Calculated properties

crystal	system	functional	remark	result
non-crystalline SiO2 with free OH at an areal density of 1.4 nm⁻²	etch step (*O)3Si(OH) + HF(g) + H2O(g) → (*O)2SiF(OH) + *OH + H2O(g) (HF breaking the Si-O back bond, with H2O as the proton's relay), surface Si with pre-reaction bonds to O of 1.62, 1.63, 1.65 and 1.66 Å, of which the 1.66 Å one breaks, lateral cell area 1.45 nm²	rev-vdW-DF2//r2SCAN+rVV10	not checked against measurements; a lower adsorbed state, with the proton already passed, may exist; one patch of a glass that a learned potential made; one site of one small amorphous model; the surface is metastable, as it has a lower form	co-adsorption energy of both molecules before reaction (negative if bound) -1.17 eV
Ge(100)-(2×1), with one H on each dimer atom	etch step (*Ge)2(*GeH)GeF + HF(g) + HF(g) → (*Ge)2GeF2 + *GeH2 + HF(g) (HF breaking the Ge-Ge dimer bond, with a second HF as the proton's relay), 1.28 nm² cell	RPBE//r2SCAN+rVV10	not checked against measurements	co-adsorption energy of both molecules before reaction (negative if bound) -0.41 eV; reaction energy (from the separated reactants to the separated products) -0.17 eV; reaction energy (from the separated reactants to the adsorbed products, before desorption) -0.31 eV; desorption energy of the gaseous product 0.14 eV